DFT results

- Sc(CH₃O)Cl₂···CH₃OH precursor complex on the gas-phase protolysis pathway to Sc(CH₃O)₂Cl + HCl, S = 0: ωB97X-D3(BJ) Sc-Cl bond length (bond that breaks during the reaction) 2.34 Å, Sc-Cl Mayer bond order (bond broken by the reaction) 0.93, H-O bond length (bond that breaks during the reaction) 0.97 Å, H-O Mayer bond order (bond broken by the reaction) 0.94, Sc–O distance (bond formed in the reaction) 2.18 Å, MBO(Sc–O) for the bond formed during the reaction 0.31
- the product complex of the gas-phase protolysis ScCl3 + HBr → ScBrCl2 + HCl, singlet: ωB97X-D3(BJ) Sc-Cl bond length (bond that breaks during the reaction) 2.63 Å, Sc-Cl Mayer bond order (bond broken by the reaction) 0.38, H-Br bond length (bond that breaks during the reaction) 2.74 Å, H-Br Mayer bond order (bond broken by the reaction) 0.03, Sc–Br distance (bond formed in the reaction) 2.46 Å, MBO(Sc–Br) for the bond formed during the reaction 0.98